At the LDA (VWN) level, Al₄In (R3̄m) shows a density of states within about 0.2 eV of the Fermi energy of 0.440 states/eV per atom.
At the LDA level, simple cubic arsenic shows a density of states within about 0.2 eV of the Fermi energy of 0.411 states/eV per atom and a ⟨vF⟩ of 16.14 10⁵ m/s.
At the PBE level, NaTi2O3 (P-3m1) (-2.4% uniaxial strain along [11-20]) shows a density of states within about 0.2 eV of the Fermi energy of 0.337 states/eV per atom, an E_strain of 4.419 meV/atom and a uniaxial stress σ (positive in tension) of -5.494 GPa.
At the SCAN level, MoPd2NiGe2 (P-4m2) shows a density of states within about 0.2 eV of the Fermi energy of 1.001 states/eV per atom.
According to PBEsol, VTaCN (P3m1) has a density of states within about 0.2 eV of the Fermi energy of 0.652 states/eV per atom, a ⟨vF⟩ of 2.921 10⁵ m/s, a Hill shear modulus of 196.4 GPa, a Young's modulus (Voigt–Reuss–Hill average) of 489.7 GPa, a stiffness matrix element C11 of 572.5 GPa and a stiffness matrix element C12 of 205.7 GPa.
At the WC level, PtPd2NiSi4 (Pm) shows a density of states within about 0.2 eV of the Fermi energy of 0.279 states/eV per atom.
At the r2SCAN+rVV10 level, YAsTeSe (R3m) shows a density of states within about 0.2 eV of the Fermi energy of 0.335 states/eV per atom and a ⟨vF⟩ of 4.161 10⁵ m/s.
According to LDA, MoWCSi (Pmm2) (under biaxial strain of +1% in the (100) plane) has a density of states within about 0.2 eV of the Fermi energy of 0.488 states/eV per atom, a ⟨vF⟩ of 3.859 10⁵ m/s, an E_strain of 2.049 meV/atom and a mean in-plane stress σ∥ (positive = tensile) of 3.018 GPa.
At the optB88-vdW level, HfTiCN (P4/mmm) (under biaxial strain of +1% in the (001) plane) shows a density of states within about 0.2 eV of the Fermi energy of 0.297 states/eV per atom, a ⟨vF⟩ of 6.591 10⁵ m/s, an E_strain of 4.424 meV/atom and a mean in-plane stress σ∥ (positive = tensile) of 6.216 GPa.
According to SCAN, CdCr₆Ge (Pm3̄) (under biaxial strain of +1.6% in the (001) plane) has a density of states within about 0.2 eV of the Fermi energy of 0.658 states/eV per atom.
According to LDA, MoVSSe₃ (P3m1) has a density of states within about 0.2 eV of the Fermi energy of 0.478 states/eV per atom, a degree of spin polarisation around EF of -8.50 % and a max. atomic spin moment ms of 0.378 μB.
At the rVV10 level, Hf₂CH (R3̄m) shows a density of states within about 0.2 eV of the Fermi energy of 0.520 states/eV per atom and a ⟨vF⟩ of 4.176 10⁵ m/s.